Calculated properties

We ran r2SCAN+D3(BJ) on C14H10N4O4 (space group P-1, triclinic) (pressure: 1 GPa) and found that its calculated direct band gap is 2.821 eV.

When YRh2GeP (space group I4mm, tetragonal) is calculated with HSE06, the lowest optical-branch frequency at the BZ center (negative for an imaginary mode) is 129.1 cm-1.

We ran PBEsol on MgCoNi3O8 (space group R-3m, rhombohedral) (+3% biaxial strain parallel to (11-20), zero out-of-plane strain) and found that its near-Fermi-level density of states (DOS, window half-width ≈ 0.4 eV) is 0.697 states/eV per atom, its strain energy per atom is 13.42 meV atom⁻¹ and its avg. in-plane stress (+ = tension) is 6.715 GPa.

We ran GLLB-SC on hexagonal ZnSe (-3% [11-20] uniaxial strain) and found that its calculated direct band gap is 2.093 eV. In experiments on unstrained ZnSe (wurtzite, P63mc), the band gap is 2.8 eV (300 K, direct).

We ran vdW-DF-C09 on CsIrF6 (space group R-3m, rhombohedral) (ε = +1.5% along [0001], all other strain components zero) and found that its total magnetic moment per atom is 0.2 μB per atom.

We ran BEEF-vdW on Ca6Cd2N (space group Fm-3m) (-1% biaxial strain in the (111) plane) and found that its near-Fermi-level density of states (DOS, window half-width ≈ 0.2 eV) is 0.811 states/eV per atom, its strain energy per atom is 1.348 meV atom⁻¹ and its avg. in-plane stress (+ = tension) is -0.703 GPa.

We ran r²SCAN on Sc6Ru3Pt2 (space group Immm, orthorhombic) and found that its calculated density is 8.101 g/cm3, its nearest-neighbor distance averaged over all atoms is 2.767 Å, its lattice parameter a is 4.578 Å, its unit cell dimension b is 6.311 Å, its c lattice constant is 13.66 Å and its average distance from the Pt site to its 14 nearest neighbors is 2.967 Å.

When FrLiHgTe2 (space group I-4m2) is calculated with r²SCAN, the reciprocal of the direction-averaged inverse hole effective mass is 0.371 m0 and the optical transition energy (median) is 4.467 eV.

When ZrRuSi (space group P4/nmm, tetragonal) is calculated with GAM (remark: doubtful: it relaxed to a cell whose proportions differ from the given one's by over 8%), the calculated Eg is 0.0 eV. Measurements on ZrRuSi (Fe2P type, P-62m) find a band gap of 0 eV (a metal, no gap).

We ran HSE06 on In2CS (space group I-42d, tetragonal) and found that its heat of formation is 0.1 eV/atom.

When Al3P2As (space group C2/c, monoclinic) is calculated with BEEF-vdW, the near-Fermi-level density of states (DOS, window half-width ≈ 0.4 eV) is 0.341 states/eV per atom and the energy relative to the Immm ordering is 1.997 meV atom⁻¹.

When YSc4InN6 (space group P3m1, trigonal) is calculated with WC (remark: doubtful: it includes the strain energy of another functional's geometry), the heat of formation is -1.6 eV/atom.

When In2CuSb (space group Amm2, orthorhombic) is calculated with PBEsol, the cell volume per atom is 25 Å3/atom.

We ran r²SCAN on delta′-Ti2N (space group I41/amd) (+2.4% uniaxial strain along [001]) and found that its near-Fermi-level density of states (DOS, window half-width ≈ 0.2 eV) is 0.404 states/eV per atom, its strain energy per atom is 5.903 meV atom⁻¹ and its stress along the uniaxial loading direction (positive for tension) is 6.560 GPa.

When MnCoPtNi (space group Pmmm, orthorhombic) is calculated with TPSS (remark: doubtful), the average vF is 2.547 10⁵ m/s.

We ran M06-SX on Sc2CI2 (space group P-3m1, trigonal) (-1.5% (0001) biaxial strain) and found that its calculated Eg is 0.7 eV.

We ran PET-OMat-S (machine-learned potential) on CoPt2Al2 (space group Imm2, orthorhombic) and found that its cell volume per atom is 14 Å3/atom.

We ran HSE06 on Rb2VSeCl5 (space group I4mm, tetragonal) (cell parameters taken from Rb2NbSeCl5) and found that its calculated direct band gap is 2.102 eV and its optical transition energy (median) is 6.649 eV.

We ran SevenNet-l3i5 (machine-learned potential) on CrPt12Sn3 (space group P4/mmm, tetragonal) and found that its second-order elastic constant C44 is 45.13 GPa, its Poisson's ratio νH in the Hill approximation is 0.393, its vL (polycrystal) is 3.919 km/s, its polycrystalline shear wave velocity is 1.643 km/s and its θD^el is 217.8 K.

We ran optPBE-vdW on AgAuGa2Se4 (space group Fmm2, orthorhombic) (remark: doubtful: it includes the strain energy of another functional's geometry) and found that its energy relative to the I-4 ordering is 28.57 meV atom⁻¹.

When Cr2Ta2C3 (space group C2/m, monoclinic) is calculated with HSE06, the θD^el is 601.1 K.

When SrSn3Ti4O12 (space group Amm2, orthorhombic) (pressure: 4 GPa) is calculated with evGW0@PBEsol, the calculated Eg is 3.2 eV.

We ran LAK on Ni4Mo3WS16 (space group C2) and found that its near-Fermi-level density of states (DOS, window half-width ≈ 0.4 eV) is 0.557 states/eV per atom.

When HfTiV2Ge2 (space group Cmcm, orthorhombic) is calculated with PET-OMAD-S (machine-learned potential), the polycrystalline shear wave velocity is 2.688 km/s and the θD^el is 360.1 K.